Computed values

Within DFT (LDA), MnFe6Co (Amm2) is found to have a magnetization M of 1.9 μB/atom.

Pd$_{2}$GeSi (#31) was studied in SCAN (remark: doubtful: it includes the strain energy of another functional's geometry), where its E$_{form}$ equals -0.5 eV/atom.

Within PET-MAD-S 1.6 (machine-learned potential), ZrMoN$_{2}$ (#187) is found to have an average volume per atom of 11 Å³/atom.

Within r2SCAN+rVV10, Co$_{3}$Si$_{2}$ (#187) is found to have a magnetization M of 0.5 μB/atom.

InGa$_{3}$As$_{2}$Sb$_{2}$ (#6) was studied in PET-OMAD-S (machine-learned potential), where its E$_{form}$ equals -0.2 eV/atom.

Within DFT-PBE, Ta$_{2}$SnPbS$_{4}$ (#164) (1:1 superlattice) is found to have a computed bandgap of 0.0 eV.

Within MACE-MPA-0 (machine-learned potential), Al2AsBi (P-4m2) is found to have an average volume per atom of 28 Å³/atom.

Within PBE+D3(BJ), a sheet of Bi2Te2Se (two layers, parallel, Te over Bi) is found to have a unit-cell parameter a of 4.263 Å, a ⟨d$_{NN}$⟩ of 3.048 Å, a thickness d from the bottommost to the topmost atom of 17.55 Å and a centre-to-centre interlayer spacing of 10.28 Å.